Computed values

Formula	Functional	ρ [g/cc]	Decomposition energy (negative if stable) [meV/atom]	E_coh [eV atom⁻¹]	Density of states at the Fermi level [per eV per atom]	observed
cubic perovskite BaFeO3	r²SCAN+rVV10	6.62	57	5.42	0.11	BaFeO3 (perovskite type): density 6.303 g/cm³ (X-ray cell volume)